Q: What does rMS-RPBEl give for the (100) facet of CaNi₂Ga₂ (I4/mmm) (8.1 Å thick layer) (remark: doubtful: it includes the strain energy of another functional's geometry)?
A: The surface energy per unit area is 1.13 J m-2.

Q: What does MS-B86bl give for the (101) facet of Sc₂BiO₂ (I4/mmm) (3.5 Å thick layer) (remark: doubtful: it includes the strain energy of another functional's geometry)?
A: The surface energy per unit area is 0.73 J m-2.

Q: What does MACE-MPA-0 (machine-learned potential) give for the (010) facet of FeNiB₂ (P2₁/m) (6.0 Å thick layer)?
A: The surface energy per unit area is 2.52 J m-2.

Task: estimate the HSE result for the (10-10) facet of La₃Pt₂NiSn₃ (P-62m) (6.6 Å thick layer) (remark: doubtful: it includes the strain energy of another functional's geometry).
Answer: surface energy per unit area 1.17 J m-2

Q: What does r²SCAN give for the (10-10) facet of TaCo (P6₃/mmc) (4.3 Å thick layer)?
A: The surface energy per unit area is 2.96 J m-2.

Task: estimate the r²SCAN result for the (010) facet of Zr₄BTe₄ (C2/m) (5.6 Å thick layer) (remark: doubtful: it includes the strain energy of another functional's geometry).
Answer: surface energy per unit area 1.01 J m-2

Q: What does GGA-PBEsol give for the (100) surface of Ti5In2Sn (I4/mmm) (8.3 Å film)?
A: The surface energy per unit area is 1.59 J m-2.

Q: What does r²SCAN+rVV10 give for the (101) facet of SrGaAlSe₄ (P4/nbm) (7.2 Å thick layer)?
A: The surface energy per unit area is 0.74 J m-2.

Q: What does PET-OMAD-S (machine-learned potential) give for the (110) facet of ordered Mg₀.₅Hg₀.₅Te (I-42d) (13.7 Å thick layer)?
A: The surface energy per unit area is 0.24 J m-2.

Q: What does GGA-PBEsol give for the (110) facet of ScAuAgGa (F-43m) (4.6 Å thick layer)?
A: The surface energy per unit area is 1.16 J m-2.

Q: What does r²SCAN give for the (11-20) facet of Li₂BaSrBi₂ (P-3m1) (9.9 Å thick layer)?
A: The surface energy per unit area is 0.58 J m-2.

Q: What does GGA-PBEsol give for the (110) facet of TaCu₂Zn₃ (P4/mmm) (6.0 Å thick layer)?
A: The surface energy per unit area is 1.85 J m-2.